{"compound": "Mn3Pt", "space_group": "Pm-3n, cubic", "system": "parallel magnetic moments", "method": "TM", "DOS near EF (about ±0.2 eV) [states/eV per atom]": 1.728, "electron spin polarization in an energy window around EF [%]": 44.33, "largest on-site spin moment [μ_B]": 1.410, "experimental value": "Mn3Pt (cubic, Pm-3m): ordered moment 3 μB (for Mn, 77 K)"}
{"compound": "NbVIr10", "space_group": "C2/m", "method": "PBEsol", "formation energy per atom [eV atom⁻¹]": -0.34}
{"compound": "TiOsFeAl", "space_group": "F-43m, cubic", "system": "+2.4% equibiaxial strain in (001)", "method": "PBEsol", "DOS near EF (about ±0.2 eV) [states/eV per atom]": 0.827, "average Fermi velocity [10⁵ m/s]": 2.564, "electron spin polarization in an energy window around EF [%]": -59.61, "largest on-site spin moment [μ_B]": 0.897, "E_MAE (easy axis > 0) [meV/atom]": -0.157, "K_MCA (> 0 for an easy axis) [MJ/m³]": -1.876}
{"compound": "Cs3BiO4", "space_group": "Imm2, orthorhombic", "method": "HSE06", "mean atomic volume [Å3/atom]": 28.7}